Simulation summary

Q: What does RPBE//r2SCAN+rVV10 give for the etch step *RuF + *F → RuF2(g) (the Ru is an adatom, and takes F from the terrace) on Ru(0001) with 4.0 F per nm² on its terrace (1.01 nm² cell) (remark: not checked against measurements; the open-shell product is less sure)?
A: The ΔE_rxn (to separated products) is 3.10 eV, the product desorption energy is 2.77 eV and the product desorption energy from the most stable adsorption geometry found is 2.74 eV.

Task: estimate the RPBE//rev-vdW-DF2 result for the reaction SiHN(CH3)2* → SiN(CH3)2* + H* on Si-terminated C54-TiSi2(111) (remark: not checked against measurements).
Answer: reaction energy for separately adsorbed reactants and products 0.33 eV

Task: estimate the optB88-vdW//r2SCAN+rVV10 result for the reaction O-[C6H11]* + HfCl4 → O-HfCl3* + [C6H11]Cl at a full inhibitor layer of 3-hexyne (bound by hexyne + H* → C6H11*; 2.7 per nm²), less one molecule per cell, on amorphous TiO2 with 4.1 OH per nm² (1.46 nm² cell) (remark: not checked against measurements; one patch of a glass that a learned potential made).
Answer: energy of the adsorbed products relative to the separated reactants -1.04 eV

Q: What does optB88-vdW//r2SCAN+rVV10 give for the reaction Ru(tmm)(CO)3 → Ru(tmm)(CO)2* + CO* (Ru(tmm)(CO)3 = tricarbonyl(trimethylenemethane)ruthenium) at a full inhibitor layer of aniline (bound by aniline → C6H6N* + ½ H2; 2.6 per nm²) on bare (110) face of molybdenum (surface cell area 1.54 nm²) (remark: not checked against measurements; the inhibitors move aside, over an unknown barrier)?
A: The energy of the adsorbed products relative to the separated reactants is -0.03 eV.

Task: estimate the optB88-vdW//r2SCAN+rVV10 result for the reaction Ru(acac)2(CO)2 → Ru(acac)2(CO)* + CO (Ru(acac)2(CO)2 = bis(acetylacetonato)dicarbonylruthenium) at a full inhibitor layer of acetic acid (bound by AcOH + OH* → C2H3O2* + H2O; 3.4 per nm²) on amorphous SiO2 with 4.1 OH per nm² (1.45 nm² cell) (remark: not checked against measurements; one patch of a glass that a learned potential made; the separated products may be too high; the slab has a lower form).
Answer: E(separated products) − E(separated reactants) 1.02 eV

Q: What does optB88-vdW//rev-vdW-DF2 give for Si2H6_ad → 2 SiH3_ad on Co/Si-terminated CoSi(100) (remark: not checked against measurements)?
A: The reaction energy for separately adsorbed reactants and products is -0.13 eV.

Q: What does optB88-vdW//rev-vdW-DF2 give for the reaction CH3C(CH)OH* → CH3C(C)OH* + H* on Ir(211) (remark: not checked against measurements)?
A: The reaction energy for separately adsorbed reactants and products is -0.20 eV.

Task: estimate the rev-vdW-DF2 result for CH2NC(CH3)NCH2_ad → CH2NC(CH3)NCH_ad + H_ad on δ-Ni2Si (100) (Ni-terminated, axes b < a < c) (remark: not checked against measurements).
Answer: reaction energy for separately adsorbed reactants and products 0.53 eV

Task: estimate the r2SCAN+rVV10 result for the reaction Hf(MeCp)2Me(OMe) → Hf(MeCp)2(OMe)* + Me* (Hf(MeCp)2Me(OMe) = methoxo(methyl)bis(methylcyclopentadienyl)hafnium) at a full inhibitor layer of acetylacetone (enol) (bound by Hacac → C5H7O2* + ½ H2; 2.7 per nm²), less one molecule per cell, on bare (110) face of tungsten (surface cell area 1.48 nm²) (remark: not checked against measurements).
Answer: energy of the adsorbed products relative to the separated reactants -0.54 eV

Q: What does RPBE//rev-vdW-DF2 give for SiCl2CH2CHCH2* decomposition to CH2CHCH2* + SiCl2* on an Si-terminated PtSi(011) slab with axes labelled so that b < a < c (remark: not checked against measurements)?
A: The reaction energy for separately adsorbed reactants and products is 0.17 eV.

Q: What does rev-vdW-DF2 give for the reaction Rh(hfac)(CO)2* → Rh(hfac)(CO)* + CO* on Rh(211) (hfac: hexafluoroacetylacetonate) (remark: this method puts whole depositions too far uphill)?
A: The reaction energy for separately adsorbed reactants and products is -0.49 eV.

Task: estimate the rev-vdW-DF2//r2SCAN+rVV10 result for the ligand transfer O* + SOCl2 → O-SOCl* + Cl*, which hands Cl to a top Hf atom (originally bonded to 6 O) on bare monoclinic HfO2(-111) (1.31 nm² cell) (remark: not checked against measurements; the ligand ends on another atom).
Answer: reaction energy from the separated reactants to the product -2.66 eV

Q: What does r2SCAN+rVV10//rev-vdW-DF2 give for CH3C(CH)(CH3)NH2* dissociation into CH3C(CH)CH3* and NH2* on Cu(111) (remark: not checked against measurements)?
A: The reaction energy for separately adsorbed reactants and products is 0.05 eV.

Q: What does r2SCAN+rVV10//rev-vdW-DF2 give for Ta(NH2)Br* isomerization to Ta(HBr)(NH)* on ε-TaN(10-11) (N termination) (remark: this method puts whole depositions too far uphill)?
A: The reaction energy for separately adsorbed reactants and products is 2.30 eV.

Q: What does rev-vdW-DF2//r2SCAN+rVV10 give for the reaction Ge2H6 → Ge2H5* + H* (with the H going to the surface's N, opening one of the surface's Si-N bonds) on amorphous Si3N4 with 4.3×10¹⁴ cm⁻² NH2 and 4.3×10¹⁴ cm⁻² NH (surface cell area 1.16 nm²) (remark: not checked against measurements; its edge-sharing tetrahedra may be unusually reactive; one patch of a glass that a learned potential made; the slab has a lower form)?
A: The energy of the adsorbed products relative to the separated reactants is -0.08 eV.

Q: What does r2SCAN+rVV10 give for the reaction MoCl5 → MoCl4* + Cl* (dissociative adsorption) on bare Co(0001) (0.84 nm² cell) (remark: not checked against measurements)?
A: The reaction energy relative to the separated reactants is -4.97 eV and the ΔE_rxn from the separated reactants to the product, at the most favourable site found is -5.34 eV.